formula, system, theory, remark, result
a bilayer of GaSe-type GaInS2 (S-Ga-In-S from the bottom) on HfSe2 in AbC AccA stacking, "sites lettered from the bottom, anions in capitals, strained to a common lattice", optB86b-vdW, not checked against measurements, "out-of-plane potential difference (top minus bottom, in vacuum) -336.8 mV; interlayer shear frequency ωS in the rigid-layer model 14.4 1/cm; layer-breathing mode (LBM) frequency for rigid layers 28.2 1/cm"
"heterobilayer of PtSSe over HfS2, stacked AbC CaB, with atomic planes S, Pt, Se from the bottom up in the upper layer", "sites lettered from the bottom, anions in capitals, strained to a common lattice", optB86b-vdW, not checked against measurements, "out-of-plane potential difference (top minus bottom, in vacuum) 784.4 mV"
bilayer of SnSSe (S-Sn-Se from the bottom) on GaSe in AbbA AbC stacking, "sites lettered from the bottom, anions in capitals, strained to a common lattice", HSE06-D3(BJ) on r²SCAN+rVV10 geometries, not checked against measurements, "out-of-plane potential difference (top minus bottom, in vacuum) 312.4 mV"
"GaS/PtSSe van der Waals heterostructure with GaS below and PtSSe above, AbbA CbA stacked, PtSSe sequence Se-Pt-S from the bottom", "sites lettered from the bottom, anions in capitals, strained to a common lattice", optB86b-vdW, not checked against measurements, "out-of-plane potential difference (top minus bottom, in vacuum) -847.3 mV; interlayer shear frequency ωS in the rigid-layer model 15.6 1/cm; layer-breathing mode (LBM) frequency for rigid layers 25.4 1/cm"
an antiparallel bilayer of CdI2-type PbBr2 in AbC AcB stacking, "sites lettered from the bottom, anions in capitals", optB86b-vdW, not checked against measurements, "out-of-plane potential difference (top minus bottom, in vacuum) -22.9 mV; interlayer shear frequency ωS in the rigid-layer model 13.2 1/cm; layer-breathing mode (LBM) frequency for rigid layers 22.3 1/cm; avg. ESP at upper-layer atoms minus avg. ESP at lower-layer atoms -25.1 mV"
a bilayer of MoSSe (Se-Mo-S from the bottom) on MoSSe (S-Mo-Se from the bottom) in AbA BcB stacking, "under a vertical pressure of 1 GPa, sites lettered from the bottom, anions in capitals", rev-vdW-DF2, not checked against measurements, "out-of-plane potential difference (top minus bottom, in vacuum) -51.6 mV; interlayer shear frequency ωS in the rigid-layer model 22.1 1/cm; layer-breathing mode (LBM) frequency for rigid layers 38.0 1/cm; energy splitting of the two highest occupied bands at K 62 meV; avg. ESP at upper-layer atoms minus avg. ESP at lower-layer atoms -47.7 mV"
"antiparallel heterostructure with CdCl2 as the upper layer and HfSe2 as the lower layer, at the midpoint of the AbC AcB to AbC BaC sliding path", "sites lettered from the bottom, anions in capitals, strained to a common lattice", rev-vdW-DF2, not checked against measurements, "out-of-plane potential difference (top minus bottom, in vacuum) 49.5 mV"
a bilayer of GaSe-type Ga2SeTe (Te-Ga-Ga-Se from the bottom) on ZrSe2 in AbC AbbA stacking, "sites lettered from the bottom, anions in capitals, strained to a common lattice", HSE06-D3(BJ) on r²SCAN+rVV10 geometries, not checked against measurements, "out-of-plane potential difference (top minus bottom, in vacuum) -236.5 mV"
bilayer of boron phosphide on WSSe (S-W-Se from the bottom) in AbA Cb stacking, "sites lettered from the bottom, anions in capitals, strained to a common lattice", optB86b-vdW, not checked against measurements, "out-of-plane potential difference (top minus bottom, in vacuum) 871.8 mV; interlayer shear frequency ωS in the rigid-layer model 27.4 1/cm; layer-breathing mode (LBM) frequency for rigid layers 55.2 1/cm"
a bilayer of ZrSSe (S-Zr-Se from the bottom) on ZrSe2 midway between AbC AcB and AbC BaC stacking, "sites lettered from the bottom, anions in capitals, strained to a common lattice", HSE06-D3(BJ) on r²SCAN+rVV10 geometries, not checked against measurements, "out-of-plane potential difference (top minus bottom, in vacuum) -66.8 mV"
a bilayer of GaSe-type Ga2SSe (Se-Ga-Ga-S from the bottom) on ZrS2 midway between AbC AccA and AbC BaaB stacking, "sites lettered from the bottom, anions in capitals, strained to a common lattice", optB86b-vdW, not checked against measurements, "out-of-plane potential difference (top minus bottom, in vacuum) -169.0 mV"
bilayer of GaSe-type GaInS2 (S-Ga-In-S from the bottom) on GaSe in AbbA AbbA stacking, "sites lettered from the bottom, anions in capitals, strained to a common lattice", HSE06-D3(BJ) on r²SCAN+rVV10 geometries, not checked against measurements, "out-of-plane potential difference (top minus bottom, in vacuum) -375.8 mV"